First-principles data

ordered TiPtGe$_{0.5}$Si$_{0.5}$ in R3m, no. 160, biaxial ε$_{∥}$ = +1%, (11-20) plane
functional: DFT (PBEsol)
remark: doubtful
effective mass of electrons: 0.53 m0

Zr3TiO8 in I-42m
functional: DFT (PBEsol)
calculated minimum direct band gap: 3.484 eV